Calculated properties

- Er$_3$Si$_5$/Si(111) stack, with Y segregation: r²SCAN energy per unit interface area -0.46 J m⁻²
- TaGe$_2$(0001) on top of Ca$_2$PI(0001): r²SCAN+rVV10 shortest interfacial contact distance 2.88 Å, interface dipole potential 0.89 eV